DFT results

Ti2Ir2In [P4/mbm] was studied in r2SCAN, where its imaginary dielectric function ε2 (interband only) at 0.5 eV equals 49, its imaginary dielectric function ε2 (interband only) at 0.75 eV equals 41, its imaginary dielectric function ε2 (interband only) at 1 eV equals 32, its imaginary dielectric function ε2 (interband only) at 1.25 eV equals 25, its imaginary dielectric function ε2 (interband only) at 1.5 eV equals 23 and its imaginary dielectric function ε2 (interband only) at 2 eV equals 31.
Within r2SCAN, Ir5Zn2GeB2 [No. 127] is found to have an imaginary dielectric function ε2 (interband only) at 0.5 eV of 38, an imaginary dielectric function ε2 (interband only) at 0.75 eV of 29, an imaginary dielectric function ε2 (interband only) at 1 eV of 25, an imaginary dielectric function ε2 (interband only) at 1.25 eV of 19, an imaginary dielectric function ε2 (interband only) at 1.5 eV of 17 and an imaginary dielectric function ε2 (interband only) at 2 eV of 19.